DFT results

## Na2MgCoF7 in Imma
r²SCAN results
largest spin moment on one atom: 3.250 μB

## MgCo<sub>6</sub>P<sub>4</sub> in P-6m2, hexagonal
GGA-PBE results
largest spin moment on one atom: 0.000 μB

## CsRbMnF<sub>6</sub> in F-43m, cubic
PBE+U results
largest spin moment on one atom: 2.932 μB

## TiHf<sub>2</sub>NbO<sub>8</sub> in P2, monoclinic, +1.5% uniaxial strain along [010], other dimensions held
GGA-PBEsol results
largest spin moment on one atom: 0.439 μB
energy relative to the unstrained cell: 2.121 meV/atom
uniaxial stress, positive in tension: 3.995 GPa

## Sr<sub>2</sub>FeVO<sub>6</sub> in I4/m, tetragonal
r²SCAN results
largest spin moment on one atom: 4.050 μB

## V<sub>2</sub>S<sub>3</sub>Se, 2D form
r²SCAN results
largest spin moment on one atom: 1.044 μB

## SrY2CoO5 in Immm, spins ferromagnetic
HSE results
largest spin moment on one atom: 2.440 μB

## MgNiF4 in Cmmm
r²SCAN results
largest spin moment on one atom: 1.776 μB